Computed values

formula & system & functional & remark & result \\
\hline
N on O's site near the interface of amorphous SiO$_{2}$ on amorphous InGaZnO$_{4}$ (model 2) & in the amorphous InGaZnO$_{4}$, 1.5 Å away from interface 1 & HSE06 & one site in one model; one charge is only metastable; the glass itself may hold the carrier; the defect moves or rebonds away from this site; a nearby site is lower; a lower state of another sort isn't counted; includes a wider rearrangement of the stack; an unsure charge correction; this method missed its lab check & (+4/+3) charge transition level above the VBM of amorphous InGaZnO$_{4}$ 3.56 eV \\
O-vacancy defect with NH added, near the a-Al$_{2}$O$_{3}$/a-InGaZnO$_{4}$ heterointerface & in the amorphous InGaZnO$_{4}$, 1.5 Å away from interface 1 & TASK & one site in one model; the glass itself may hold the carrier; the passivant doesn't stay bonded at the defect; includes a wider rearrangement of the stack; an unsure charge correction; the same calculation in HSE06 missed its lab check & (+6/+5) charge transition level above the VBM of amorphous InGaZnO$_{4}$ 0.75 eV; (+5/+2) charge transition level above the VBM of amorphous InGaZnO$_{4}$ 0.74 eV \\